r2SCAN molecular dynamics run on initially bare α-Al2O3(0001), then modified (O replaced by 2 F: 7.3 per nm²), recoil ejection of AlF from the surface, kick along the outward normal to the group AlF as a whole, which has 1 Al-O and 2 Al-F bonds to the surface and whose Al lies 0.88 Å below the highest atom, 1.37 nm² cell at 0 K, one trajectory after a recoil of 8.51 eV finished: ΔE_pot(t = 155.91 fs) = 6.13 eV, ΔE_pot(t = 251.57 fs) = 6.35 eV
r2SCAN molecular dynamics run on bare (110)-oriented InP surface, recoil ejection of P from the surface, kick along the outward normal to the P atom, which has 3 P-In bonds to the surface and lies 0.01 Å below the highest atom, 1.47 nm² cell at 0 K, one trajectory after a recoil of 6.791 eV finished: ΔE_pot(t = 100.95 fs) = 5.24 eV
r2SCAN molecular dynamics run on (100)-oriented silicon with 13.5 × 10¹⁴ fluorine atoms/cm² added to its bare p(2×2) asymmetric-dimer surface, one impact of a neutral 15 eV Ar atom, incident along the normal, aimed at a point 0.1 Å from the highest atom, which is F, on a line that passes 0.10 Å from F 1.0 Å above the top and 1.01 Å from Si 0.2 Å below the top, slab at 0 K, depths below the host's highest atom, negative above it (remark: the total energy wasn't well conserved; one trajectory, not a mean) finished: ΔE_pot(t = 372 fs) = 6.53 eV, ΔE_pot(t = 498 fs) = 5.98 eV
r2SCAN molecular dynamics run on fluorinated monoclinic ZrO2(001), with 7.5 bridging F per nm², recoil ejection of O from the surface, kick along the outward normal to the O atom, which has 3 O-Zr bonds to the surface and lies 1.75 Å below the highest atom, 1.07 nm² cell at 0 K, one trajectory after a recoil of 12.27 eV finished: ΔE_pot(t = 43.21 fs) = 9.51 eV, ΔE_pot(t = 55.35 fs) = 10.22 eV, ΔE_pot(t = 67.43 fs) = 10.63 eV, ΔE_pot(t = 84.11 fs) = 10.88 eV
r2SCAN molecular dynamics run on reconstructed amorphous SiO2 with F, one impact of a neutral 50 eV Ar atom, incident along the normal, on a line that passes 0.81 Å from F at the top and 1.47 Å from Si 1.3 Å below the top, slab at 0 K, depths below the host's highest atom, negative above it (remark: the total energy wasn't well conserved; one trajectory, not a mean; a learned potential made the glass) finished: ΔE_pot(t = 0.8 fs) = 0.00 eV, ΔE_pot(t = 5 fs) = 0.14 eV, ΔE_pot(t = 9.2 fs) = 1.73 eV, ΔE_pot(t = 13.6 fs) = 9.86 eV, ΔE_pot(t = 16.6 fs) = 13.89 eV, ΔE_pot(t = 18.9 fs) = 12.31 eV
r2SCAN molecular dynamics run on fluorinated rutile SnO2(110), with 4.7 terminal F and 4.7 bridging F per nm², recoil ejection of F from the surface, kick along the outward normal to the F atom, which has 1 F-Sn bond to the surface and is outermost, 1.29 nm² cell at 0 K, one trajectory after a recoil of 4.687 eV finished: ΔE_pot(t = 8.31 fs) = 1.53 eV, ΔE_pot(t = 19.38 fs) = 3.11 eV, ΔE_pot(t = 35.59 fs) = 3.84 eV, ΔE_pot(t = 56.59 fs) = 4.10 eV
r2SCAN molecular dynamics run on hydroxylated monoclinic HfO2(-111), with 2.3 terminal OH and 2.3 bridging OH per nm², one impact of a neutral 50 eV Ar atom, incident along the normal, aimed at a point 0.1 Å from the highest Hf atom, on a line that passes 1.78 Å from O 0.7 Å below the top and 0.10 Å from Hf 1.7 Å below the top, slab at 0 K, depths below the host's highest atom, negative above it (remark: the pseudopotentials make the closest collision's repulsion too high; the total energy wasn't well conserved; one trajectory, not a mean) finished: ΔE_pot(t = 26.7 fs) = 14.70 eV, ΔE_pot(t = 34.1 fs) = 3.82 eV, ΔE_pot(t = 40.5 fs) = 4.96 eV, ΔE_pot(t = 46.9 fs) = 6.23 eV, ΔE_pot(t = 87.4 fs) = 17.21 eV, ΔE_pot(t = 451.8 fs) = 9.95 eV
r2SCAN molecular dynamics run on a-Si2N2O with surface densities of 1.7 NH2, 3.4 OH and 3.4 NH per nm², recoil ejection of Si(OH) from the surface, kick along the outward normal to the group Si(OH) as a whole, which has 1 Si-O and 2 Si-N bonds to the surface and whose Si lies 2.26 Å below the highest atom, 1.18 nm² cell at 0 K, one trajectory after a recoil of 21.47 eV (remark: a learned potential made the glass) finished: ΔE_pot(t = 5.66 fs) = 2.54 eV, ΔE_pot(t = 11.49 fs) = 6.01 eV, ΔE_pot(t = 18.41 fs) = 9.37 eV, ΔE_pot(t = 27.08 fs) = 11.60 eV, ΔE_pot(t = 37.86 fs) = 13.58 eV, ΔE_pot(t = 51.86 fs) = 14.80 eV
r2SCAN molecular dynamics run on TiN(111), with a full layer of O in the places of the next N, one impact of a neutral 25 eV Ar atom, incident along the normal, on a line that passes 0.46 Å from O 0.9 Å above the top and 1.34 Å from Ti at the top, slab at 0 K, depths below the host's highest atom, negative above it (remark: one trajectory, not a mean) finished: ΔE_pot(t = 1.2 fs) = -0.02 eV, ΔE_pot(t = 7.1 fs) = 0.13 eV, ΔE_pot(t = 13 fs) = 1.71 eV, ΔE_pot(t = 20.4 fs) = 8.57 eV, ΔE_pot(t = 23.1 fs) = 9.83 eV, ΔE_pot(t = 32.2 fs) = 10.60 eV
r2SCAN molecular dynamics run on unterminated amorphous InGaZnO4, one impact of a neutral 25 eV Ar atom, incident along the normal, on a line that passes 0.86 Å from O 2.0 Å below the top and 1.02 Å from Zn 2.0 Å below the top, slab at 0 K, depths below the host's highest atom, negative above it (remark: one trajectory, not a mean; a learned potential made the glass) finished: ΔE_pot(t = 70.7 fs) = 11.28 eV, ΔE_pot(t = 88.7 fs) = 11.35 eV, ΔE_pot(t = 106.7 fs) = 13.14 eV, ΔE_pot(t = 124.7 fs) = 13.71 eV, ΔE_pot(t = 142.5 fs) = 12.82 eV, ΔE_pot(t = 184.5 fs) = 13.19 eV
r2SCAN molecular dynamics run on Ge(100)-2×1 fully covered by Cl-Ge-Ge-Cl dimers, recoil ejection of Ge from the surface, kick along the outward normal to the Ge atom, which has 4 Ge-Ge bonds to the surface and lies 3.28 Å below the highest atom, 1.28 nm² cell at 0 K, one trajectory after a recoil of 10.42 eV finished: ΔE_pot(t = 283.16 fs) = 8.21 eV
r2SCAN molecular dynamics run on β-Si3N4(0001) with 6.0 NH2 and 6.0 NH per nm², following addition of 2.7 HCl per nm², one impact of a neutral 25 eV Ar atom, incident along the normal, on a line that passes 1.67 Å from Cl 1.9 Å above the top and 1.51 Å from H 0.5 Å above the top, slab at 0 K, depths below the host's highest atom, negative above it (remark: one trajectory, not a mean) finished: ΔE_pot(t = 38.5 fs) = 1.19 eV, ΔE_pot(t = 45.2 fs) = 2.59 eV, ΔE_pot(t = 57.8 fs) = 9.08 eV, ΔE_pot(t = 60.4 fs) = 9.84 eV, ΔE_pot(t = 125.4 fs) = 13.68 eV, ΔE_pot(t = 165.8 fs) = 8.83 eV
r2SCAN molecular dynamics run on initially bare MgO(100), then modified (O replaced by 2 Cl: 2.8 per nm²), recoil ejection of Mg from the surface, kick along the outward normal to the Mg atom, which has 1 Mg-O and 3 Mg-Cl bonds to the surface and lies 0.40 Å below the highest atom, 1.41 nm² cell at 0 K, one trajectory after a recoil of 11.14 eV finished: ΔE_pot(t = 5.77 fs) = 0.40 eV, ΔE_pot(t = 11.7 fs) = 1.16 eV, ΔE_pot(t = 16.88 fs) = 2.21 eV, ΔE_pot(t = 23.71 fs) = 3.94 eV, ΔE_pot(t = 31.72 fs) = 5.80 eV, ΔE_pot(t = 39.74 fs) = 7.00 eV
r2SCAN molecular dynamics run on initially clean Al(111) with 4.8 O atoms added per nm², recoil ejection of O from the surface, kick along the outward normal to the O atom, which has 3 O-Al bonds to the surface and lies 0.01 Å below the highest atom, 0.83 nm² cell at 0 K, one trajectory after a recoil of 9.763 eV finished: ΔE_pot(t = 5.07 fs) = 1.25 eV, ΔE_pot(t = 10.79 fs) = 3.71 eV, ΔE_pot(t = 16.62 fs) = 5.49 eV, ΔE_pot(t = 25.4 fs) = 6.59 eV, ΔE_pot(t = 36 fs) = 7.21 eV, ΔE_pot(t = 46.19 fs) = 7.60 eV
r2SCAN molecular dynamics run on bare Mo(110) surface, one impact of a neutral 50 eV Ar atom, incident along the normal, on a line that passes 0.87 Å from Mo at the top and 0.84 Å from Mo 2.1 Å below the top, slab at 0 K, depths below the host's highest atom, negative above it (remark: one trajectory, not a mean) finished: ΔE_pot(t = 143.1 fs) = 25.55 eV, ΔE_pot(t = 437.1 fs) = 13.29 eV
r2SCAN molecular dynamics run on initially clean GaAs(110) with 3.0 Cl atoms added per nm², recoil ejection of GaCl from the surface, kick along the outward normal to the group GaCl as a whole with ligands that it shared with its neighbours, which has 3 Ga-As and 1 Cl-Ga bonds to the surface and whose Ga lies 1.91 Å below the highest atom, 1.35 nm² cell at 0 K, one trajectory after a recoil of 5.882 eV finished: ΔE_pot(t = 232.96 fs) = 4.17 eV
r2SCAN molecular dynamics run on initially bare cubic TaN(100), then modified (N replaced by O: 7.8 per nm²), recoil ejection of O from the surface, kick along the outward normal to the O atom, which has 2 O-Ta bonds to the surface and is outermost, 0.77 nm² cell at 0 K, one trajectory after a recoil of 9.367 eV finished: ΔE_pot(t = 5.24 fs) = 1.88 eV, ΔE_pot(t = 11.57 fs) = 5.08 eV, ΔE_pot(t = 20.23 fs) = 6.94 eV, ΔE_pot(t = 29.6 fs) = 7.82 eV, ΔE_pot(t = 44.1 fs) = 8.37 eV, ΔE_pot(t = 60.89 fs) = 8.57 eV